DFT results

Formula  Space group  System  Functional  Remark  Formation energy [eV/atom]
monoclinic CdMgZn$_4$O$_6$  Cm  -  GGA-PBEsol  -  -1.60
ZnGePAs  Cc  -  WC  doubtful: it includes the strain energy of another functional's geometry  -0.17
tetragonal Fe$_4$Pt$_5$Ni  P4/mmm  -  r²SCAN  -  -0.30
monoclinic ordered W$_{0.75}$Mo$_{0.25}$STe  Cm  2D sheet, 1 monolayer  rVV10  -  -0.36